Formula  Symmetry  System  Functional  Remark  Result
zincblende AlAs  -  V_{As} center, μ_tot(q = 0) = 1 μB, μ_tot(q = -1) = 0 μB  HISS  one charge is never the lowest (negative U); such barriers missed their lab check, and real ones can be far lower  classical e⁻ capture barrier (CCD curve crossing, q_initial = 0) 0.03 eV; activation barrier for capture of an electron at charge 0, Marcus model 0.03 eV; Eb (Marcus), hole capture, q = -1 0.33 eV
β-SiC  -  Cl_{C} center, μ_tot(q = +3) = 0 μB, μ_tot(q = +2) = 1 μB  HISS  such barriers missed their lab check, and real ones can be far lower  classical e⁻ capture barrier (CCD curve crossing, q_initial = +3) 1.01 eV; activation barrier for capture of an electron at charge +3, Marcus model 0.91 eV
HfO2  Pca21  interstitial O, net spin 0 μB at charge 0 and 1 μB at charge -1  r2SCAN meta-GGA  a lower electronic state was found; one charge is never the lowest (negative U); such barriers missed their lab check, and real ones can be far lower  classical barrier to hole trapping by the defect in charge state -1, from configuration-coordinate curves 0.02 eV
tetragonal GeO2  -  Ni_{Ge} center, μ_tot(q = -1) = 1 μB, μ_tot(q = -2) = 2 μB  HISS  such barriers missed their lab check, and real ones can be far lower  classical e⁻ capture barrier (CCD curve crossing, q_initial = -1) 0.33 eV; activation barrier for capture of an electron at charge -1, Marcus model 0.37 eV; Eb (Marcus), hole capture, q = -2 0.36 eV
cubic In2O3  -  V_{O}-Mg_{In} associate, on In bonded to 6 O at 2.19 Å on average, magnetization 1 μB per cell at charge +2 and 0 μB per cell at charge +1, not the lowest-energy form at charge +1  HISS  the host also self-traps holes; from an extrapolated curve; such barriers missed their lab check, and real ones can be far lower  classical barrier to hole trapping by the defect in charge state +1, from configuration-coordinate curves 0.09 eV; Eb (Marcus), hole capture, q = +1 0.10 eV
diamond cubic Si  Fd-3m  Sn on Si's site next to interstitial F, net spin 1 μB at charge 0 and 0 μB at charge -1, in a metastable form at charge 0  HSE06 hybrid DFT  one charge is never the lowest (negative U); such barriers missed their lab check, and real ones can be far lower  classical e⁻ capture barrier (CCD curve crossing, q_initial = 0) 0.74 eV; activation barrier for capture of an electron at charge 0, Marcus model 0.68 eV; Eb (Marcus), hole capture, q = -1 0.01 eV
α-Al2O3  R-3c  Re on Al's site, net spin 1 μB at charge +3 and 2 μB at charge +2  HISS  the carrier changes its orbital on the way; from an extrapolated curve; such barriers missed their lab check, and real ones can be far lower  classical barrier to hole trapping by the defect in charge state +2, from configuration-coordinate curves 0.01 eV
anatase TiO2  I41/amd  Bi on Ti's site, net spin 1 μB at charge 0 and 0 μB at charge -1  HISS  one charge is never the lowest (negative U); the host also self-traps holes; such barriers missed their lab check, and real ones can be far lower  classical barrier to hole trapping by the defect in charge state -1, from configuration-coordinate curves 1.07 eV; Eb (Marcus), hole capture, q = -1 0.85 eV
ordered Hf0.5Zr0.5O2  Pc  V_{O}-Mg_{Hf} associate, O site, 2 Hf + 1 Zr neighbours at a mean 2.11 Å, net moment 0 μB at charge +2 and 1 μB at charge +1  HISS  a lower electronic state was found; one charge is never the lowest (negative U); one vibration describes it poorly; the carrier changes its orbital on the way; the host also self-traps holes; such barriers missed their lab check, and real ones can be far lower  classical barrier to hole trapping by the defect in charge state +1, from configuration-coordinate curves 0.64 eV; Eb (Marcus), hole capture, q = +1 0.32 eV
monoclinic ZrO2  -  Pt_{Zr} center, M_tot = 1 μ_B at q = -3, M_tot = 0 μ_B at q = -4, metastable state at q = -3  r2SCAN meta-GGA  it has rearranged away from the named sites; one charge is never the lowest (negative U); the host also self-traps holes; such barriers missed their lab check, and real ones can be far lower  classical barrier to hole trapping by the defect in charge state -4, from configuration-coordinate curves 1.41 eV; Eb (Marcus), hole capture, q = -4 0.49 eV
monoclinic Ga2O3  -  Re_{Ga} center, Ga site surrounded by 6 O atoms averaging 2.00 Å away, m_tot(q = +3) = 1 μB, m_tot(q = +2) = 2 μB  HISS  the carrier changes its orbital on the way; from an extrapolated curve; such barriers missed their lab check, and real ones can be far lower  classical e⁻ capture barrier (CCD curve crossing, q_initial = +3) 1.84 eV
2H-AlN  -  O_{N} center, μ_tot(q = 0) = 1 μB, μ_tot(q = -1) = 0 μB  r2SCAN meta-GGA  one charge is never the lowest (negative U); one vibration describes it poorly; such barriers missed their lab check, and real ones can be far lower  classical e⁻ capture barrier (CCD curve crossing, q_initial = 0) 0.29 eV
alpha-GaN  -  Be_{Ga}-Al_{Ga} associate, μ_tot(q = 0) = 1 μB, μ_tot(q = -1) = 0 μB  HSE06 hybrid DFT  such barriers missed their lab check, and real ones can be far lower  classical e⁻ capture barrier (CCD curve crossing, q_initial = 0) 1.26 eV
cubic ZnS  -  S_{Zn} center, μ_tot(q = +1) = 1 μB, μ_tot(q = 0) = 0 μB  DD-r2SCAN  the carrier changes its orbital on the way; from an extrapolated curve; such barriers missed their lab check, and real ones can be far lower  classical barrier to hole trapping by the defect in charge state 0, from configuration-coordinate curves 0.06 eV
tetragonal rutile SnO2  -  Ga_{Sn} center, M_tot = 2 μ_B at q = +1, M_tot = 1 μ_B at q = 0, metastable state at q = 0  DD-r2SCAN  from an extrapolated curve; such barriers missed their lab check, and real ones can be far lower  classical e⁻ capture barrier (CCD curve crossing, q_initial = +1) 0.40 eV; activation barrier for capture of an electron at charge +1, Marcus model 0.43 eV; classical barrier to hole trapping by the defect in charge state 0, from configuration-coordinate curves 0.01 eV; Eb (Marcus), hole capture, q = 0 0.02 eV
β-Si3N4  -  O_{i}-P_{Si} associate, M_tot = 0 μ_B at q = +1, M_tot = 1 μ_B at q = 0, metastable state at q = +1  r2SCAN meta-GGA  it has rearranged away from the named sites; the pair isn't bound at some charges; one vibration describes it poorly; one charge would lose its carrier to a band; such barriers missed their lab check, and real ones can be far lower  classical barrier to hole trapping by the defect in charge state 0, from configuration-coordinate curves 0.84 eV